First-principles data

When the recoil ejection of HfF from the surface of fluorine-modified reconstructed m-HfO₂(001), with O replaced by 2 F (8.5 per 100 Å²) (HfF pushed outward along the surface normal as a whole, 1 Hf-O and 5 Hf-F bonds to the substrate, Hf 1.57 Å under the highest atom, 1.06 nm² surface cell, 0 K) is calculated with r2SCAN molecular dynamics (remark: not checked against measurements; may be off, as the trajectory didn't conserve energy well), the outward E_kin of HfF₄ after escape (estimate for 6.349 eV recoil) is 0.17 eV.
When Ga diffusion via vacancies in Ta₂C (P3̄m1, No. 164) (occupying the Ta lattice site, associated with a missing Ta atom) is calculated with optB86b-vdW on r2SCAN geometries (remark: the same calculation in r2SCAN missed its lab check), the extrinsic diffusion activation energy (fixed vacancy concentration) is 2.72 eV.